Q: What does r2SCAN give for the H-decorated V_N near the interface between SiO2 and GaN(1-100) (0.5 Å from interface 1 on the GaN side) (remark: one site in one model; one charge is only metastable; the passivant doesn't stay bonded at the defect; includes a wider rearrangement of the stack; the same calculation in HSE06 missed its lab check)?
A: The transition level above valence band of GaN (-1/-2) is 2.98 eV.

Q: What does HISS give for interstitial H near the interface of Si3N4 with GaN of either polarity (1.0 Å into amorphous Si3N4 from interface 1, Ga face (0001) of GaN against Si3N4, bonded to 1 N at charge +1 and to 1 Si at charge -1) (remark: one site in one model; one charge is only metastable; the defect moves or rebonds away from this site; the same calculation in HSE06 missed its lab check)?
A: The transition level above valence band of GaN (+1/0) is 5.00 eV.